DFT results

Formula; Case; Method; Remark; Isotropic ²⁷Al HFCC [MHz]; ²⁷Al dipolar hyperfine coupling b (A_∥ = a_iso + 2b) [MHz]
2H-aluminum nitride; lithium atom occupying an aluminum lattice site adjacent to a nitrogen vacancy, charge 0, spin 1/2, about Cs symmetry, nucleus: Al with 3 N at 1.84 to 1.85 Å, with the most spin, mean of 2 alike; r2SCAN on HSE06 geometries; the isotropic part lacks core polarization; 104; 15.4